{"compound": "hexagonal TaN", "space_group": "P-6m2", "system": "cleavage along a (10-10) plane doped with F at N sites, WC structure type, 2.95 F/nm² = 1 per 4 primitive 2D cells, no net cell charge, interplanar spacing at the cut 1.70 Å, terminations N and Ta on the two faces", "method": "r2SCAN+rVV10 on r2SCAN geometries", "remark": "not checked against measurements; r2SCAN probably overstates the clean faces' magnetism", "change in unrelaxed cleavage energy per F atom with respect to the pristine crystal [eV]": -5.70, "ideal cleavage strength (rigid separation, estimated at the opening where the r2SCAN stress peaks) [GPa]": 47.9, "relative change in peak traction compared with the pure crystal, estimated at the r2SCAN peak opening [%]": -26.3}